At the PBEsol ΔSCF on r2SCAN+rVV10 geometries level, a surface Co atom (bonded to H and 9 Co; level with the adsorbate-free surface's top heavy atom; one of 3 alike) beside the adsorbed product of the step SiHMe3 → SiMe3* + H* on clean (0001) surface of cobalt (adsorption density 1.19 nm⁻²) (remark: its lab check passed, but had no case like this; its calibration, in a metal, may not carry over; the product may have lower forms; about the mean of a spin-split line) shows a core-level Co 2p3/2 binding energy (from the Fermi level, calibrated to one measured line) of 778.22 eV.